Calculated properties

| Compound | Symmetry | Theory | Volume [Å³ per atom] |
|---|---|---|---|
| trigonal ScLiTe2 | P-3m1, No. 164 | DFT-r2SCAN | 26.0 |